First-principles data

## adsorbate-free Pt(111), reaction Mo(CO)6 → Mo(CO)5* + CO* (dissociative adsorption), cell cross-section 1.07 nm² parallel to the surface
r²SCAN+rVV10 results
remark: its electronic state is in doubt
Bader charge of the reacting Pt atom at the transition state: 0.01 e
Bader charge of the reacting Mo atom at the transition state: 1.39 e
Bader charge of the reacting C atom at the transition state: 1.01 e